Simulation summary

amorphous InGaZnO4 with a surface OH density of 6.9 nm⁻², surface Ga atom (bonded to H and 3 O; 0.9 Å below the adsorbate-free surface's top heavy atom) beside reacted trisilylamine (split into H8NSi3 (on O) and H (on Ga)), θ = 0.86 nm⁻²
functional: HSE06 ΔSCF on r2SCAN+rVV10 geometries
remark: its lab check passed, but had no case like this; one small patch, and a learned potential made the glass; the surface is metastable, as it has a lower form; its calibration, in a metal, may not carry over; other products may be lower
Ga 2p3/2 XPS binding energy referred to the vacuum level of the surface before adsorption and calibrated to a single measured peak: 1122.03 eV

bare GaN(10-10), surface Ga atom (bonded to 3 N, and to O of the adsorbate; level with the adsorbate-free surface's top heavy atom) beside the adsorbed product of the step MoO2Cl2 → MoO2Cl* + Cl*, coverage 1.01 per nm²
functional: HSE06 ΔSCF on r2SCAN+rVV10 geometries
remark: its lab check passed, but had no case like this; its calibration, in a metal, may not carry over; the product may have lower forms
Ga 2p3/2 XPS binding energy referred to the vacuum level of the surface before adsorption and calibrated to a single measured peak: 1121.71 eV

clean β-Ga2O3(010) slab, surface Ga atom (bonded to 3 O, and to Cl of the adsorbate; 0.1 Å below the adsorbate-free surface's top heavy atom; one of 2 alike) beside the adsorbed product of the step HfCl4 → HfCl3* + Cl*, θ = 0.73 nm⁻²
functional: PBEsol ΔSCF on r2SCAN+rVV10 geometries
remark: its lab check passed, but had no case like this; the surface is metastable, as it has a lower form; its calibration, in a metal, may not carry over; the product may have lower forms
Ga 2p3/2 XPS binding energy referred to the vacuum level of the surface before adsorption and calibrated to a single measured peak: 1123.54 eV